DFT results

low-density a-InGaZnO$_4$ (ρ = 5.53 g/cm³), In atom (bonded to 6 O at 2.06 to 2.42 Å), defect-free, quenched sample 7 by LAK on r2SCAN geometries (remark: such values missed their lab check, which had only other elements; a learned potential made the glass) → nuclear quadrupole interaction constant C_Q(¹¹⁵In) -226 MHz
thermal ALD of PtSi on Si-terminated PtSi(011) (axes b < a < c) from Pt(MeCp)(CH3)3, then Si3H8, doses: 10 Pa for 2 s then 100 Pa for 10 s, with 5 s purges by a mean-field microkinetic model on RPBE//rev-vdW-DF2 (worse than guessing on published processes) (remark: this model missed its lab check; growth from the precursor alone may be false; the model has no sink for the precursor's carbon, so any that stays limits growth; saturation is unsure, as dense layers rebuild the surface; no growth of PtSi; that may be false, as this functional puts deposition too far uphill) → net Pt loading per cycle at T = 400 °C 0.00 atoms/nm², net Si loading per cycle at T = 400 °C 0.00 atoms/nm²
(111)Si/SiO$_2$ structure, O atom (bonded to 2 Si at 1.64 to 1.67 Å with an angle of 139°; 0.6 Å into the amorphous SiO2 from the interface) in a stack by r2SCAN ΔSCF on HSE06 geometries (remark: atoms' shifts narrowly missed their lab check; one small model of the interface) → O 1s core-electron binding energy shift (ΔCEBE), with the a-SiO$_2$ interior average set to zero -1.09 eV
hexagonal GeO$_2$, Ti in an interstitial position by r2SCAN with HSE06 band edges (remark: a lower state may be missing; less sure for a partly filled d or f shell; a charge may not be stable; the host's gap may be too narrow) → (2+/+) CTL above the VBM 3.81 eV, (2+/+) CTL below the CBM 1.68 eV, (+/0) CTL above the VBM 3.81 eV, (+/0) CTL below the CBM 1.67 eV
N_O in amorphous In-Zn oxide (In:Zn = 1:1), at an O site originally bonded to Zn at 1.93 Å, In at 2.11 Å, In at 2.13 Å, In at 2.62 Å, Fermi level at the conduction band minimum, against ½N2 and ½O2 by HISS (remark: a learned potential made the glass; not checked against measurements, and a related check on crystals missed; a single hole may be bound too weakly; one site in one model) → formation energy in charge state 0 4.72 eV
an O vacancy near the interface of orthorhombic Hf0.5Zr0.5O2(100) on amorphous SiO2, 5.0 Å into the amorphous SiO2 from interface 1, total charge 0, reaction: Si-Si + H2O → Si-OH + H-Si by hybrid DFT (HSE06) (remark: one path at one site in one model; may include a change elsewhere in the stack; the start differs between HSE06 and r2SCAN; not checked against measurements) → E$_{IS}$ relative to neutral site + H$_2$O(g) -0.23 eV
one adsorbed copper atom at a step with a triangular microfacet (B type) on the (111) surface of platinum by DFT (PBEsol) (remark: the same calculation in r2SCAN+rVV10 missed its lab check on metal adatoms) → adsorption energy at the step foot, relative to the free atom (negative = bound) -4.138 eV
(2×2)-O_hcp/Ru(0001) at θ_O = 0.25, I atom (bonded to Ti) of intact adsorbed TiI4, coverage 0.99 per nm² by r2SCAN+rVV10 (remark: partly dissociated, with a bond stretched by over 18%; at best metastable, as a reacted form is lower; a bond of the surface opens) → I-Ti bond distance 2.64 Å, height h above the top non-H atom of the adsorbate-free slab 3.8 Å
Mo in Im$\bar{3}$m, No. 229, shear displacement by [001] across the (110) plane by LDA on r2SCAN geometries (remark: not checked against measurements) → γ$_{usf}$ with in-plane atomic positions held fixed and relaxation along the plane normal 2610 mJ/m²
α-cristobalite SiO$_2$(101) with a single-silanol density of 4.9 nm⁻², after 2.5 nm⁻² of OH were swapped for F, reaction OH(surface) + HF(g) → F(surface) + H2O(g), 1.63 nm² cell by rev-vdW-DF2//r2SCAN+rVV10 (remark: not checked against measurements) → mean energy of reaction for building up this coverage from zero -0.31 eV, ΔE$_r$ averaged over the coverage interval starting at 1.2 nm⁻² and ending at this coverage -0.31 eV
a free-standing (001) film of 6 cation layers cut from polar orthorhombic (Pca21) HfO2, polar axis c, with 2 × (O replaced by 2 F) on each face per 26 Å² cell, faces named by its polarization as cut by r2SCAN+rVV10 (remark: not checked against measurements; the film left that phase as it relaxed, and what it became depends on the search) → half the slab's total excess 2D stress along the 5.01 Å lattice vector (tensile positive) -6.75 N/m, excess in-plane normal force per unit width per face perpendicular to the 5.01 Å cell edge (positive in tension) -6.03 N/m, magnitude of the excess shear force per unit length per face along the 5.01 Å cell edge 0.02 N/m
AlEt3 adsorbed on Si0.5Ge0.5(100), with OH on each dimer's Si and H on its Ge, on alternate sides of the row, coverage 0.82 per nm², intact by r2SCAN+rVV10 (remark: one random arrangement of the alloy; at best metastable, as a reacted form is lower in r2SCAN+rVV10) → surface deformation energy 0.13 eV, E(adsorbate in adsorbed geometry) − E(relaxed free adsorbate) 0.35 eV, ΔE$_{int}$ of the deformed adsorbate and slab -1.98 eV, E$_c$^nl contribution to E$_{ads}$ -0.45 eV
reaction Ti(N(CH3)2)2(NH3)Cl2* → Ti(N(CH3)2)2(HCl)(NH2)Cl* on N/Ti-terminated TiN(100) by harmonic transition-state theory on rev-vdW-DF2 (remark: this method missed its lab check on barriers; probably too high; no saddle, and the path may rise further) → log10 of the forward rate coefficient in s⁻¹ at 200 °C -16.1, log10 of the forward rate coefficient in s⁻¹ at 300 °C -10.7, log10 of the forward rate coefficient in s⁻¹ at 400 °C -6.9, log10 k$_r$ (s⁻¹) for the reverse reaction at 300 °C 0.6
amorphous In-Ga-Zn oxide (In:Ga:Zn = 1:3:2), O atom (bonded to 2 Ga and 1 Zn; 2.76 Å from the defect) at interstitial H (charge -1; as H on metal; nearest metals Ga at 1.5 Å, Zn at 2.5 Å, In at 2.5 Å, Ga at 3.0 Å and Zn at 3.4 Å) by DFT (r2SCAN) (remark: such values missed their lab check; a learned potential made the glass; usually not the lowest form at this charge) → ¹⁷O quadrupolar coupling constant C_Q 5.71 MHz, quadrupolar asymmetry parameter η$_Q$ 0.44
monoclinic ZrO$_2$, substitutional C on the O site paired with a missing O atom, charge +1, spin 1/2, on the O site with 4 Zr at a mean 2.21 Å and the O site with 3 Zr at a mean 2.09 Å, about C1 symmetry, nucleus: O with 4 Zr at 2.16 to 2.27 Å, 2.62 Å from the atom with the most spin by hybrid DFT (HSE06) (remark: this charge is never the stable one) → principal component of A(¹⁷O) with the smallest absolute value -13.4 MHz, intermediate-magnitude principal value of the ¹⁷O hyperfine tensor -13.6 MHz, ¹⁷O principal hyperfine coupling constant (largest in magnitude) -39.9 MHz, core correction A$_{1c}$ to the ¹⁷O Fermi-contact hyperfine coupling 6.88 MHz
cubic Y$_2$O$_3$, Al in an interstitial position by DFT (r2SCAN) (remark: the spin is unsure; a lower state may be missing) → number of unpaired electrons in the +3 charge state 0.0, number of unpaired electrons in the +2 charge state 1